Q: What does transition-state theory on rev-vdW-DF2//r²SCAN+rVV10 give for the reaction [CH2O3S]H* + RuO4 → [CH2O3S]ORuO2(OH)* at a full inhibitor layer of methanesulfonic acid (bound by MeSO3H + OH* → CH3SO3* + H2O; 3.4 per nm²), less one molecule per cell, on a-SiO2 slab with 4.1 surface OH per nm² (supercell area 1.45 nm², p_gas = 10 Pa) (remark: not checked against measurements; an unconfirmed saddle; one patch of a glass that a learned potential made; the slab has a lower form; with estimated vibrations)?
A: The Arrhenius activation energy referenced to the adsorbed state at 250 °C is 1.36 eV, the log10 of the rate constant from the adsorbed state in s⁻¹ at 250 °C is -1.5, the common logarithm of the rate coefficient for the reverse process (per second) at 250 °C is -1.2 and the decadic logarithm of the reaction probability per incident molecule at 250 °C is -13.4.

Q: What does transition-state theory on optB88-vdW//r²SCAN+rVV10 give for the reaction [C6H5S]* + HfCp(NMe2)3 → NMe2* + [C6H5S]Hf(C5H5)(NMe2)2 (HfCp(NMe2)3 = (cyclopentadienyl)tris(dimethylamido)hafnium) at a full inhibitor layer of benzenethiol (bound by PhSH + NH2* → C6H5S* + NH3; 3.4 per nm²) on amorphous Si3N4 with surface densities of 4.3 NH2 and 4.3 NH per nm² (supercell area 1.16 nm², p_gas = 10 Pa) (remark: not checked against measurements; from a constrained structure, not a true saddle; its edge-sharing tetrahedra may be unusually reactive; one patch of a glass that a learned potential made; the slab has a lower form; with estimated vibrations)?
A: The Arrhenius activation energy referenced to the adsorbed state at 250 °C is 5.69 eV, the log10 of the rate constant from the adsorbed state in s⁻¹ at 250 °C is -43.9 and the decadic logarithm of the reaction probability per incident molecule at 250 °C is -54.5.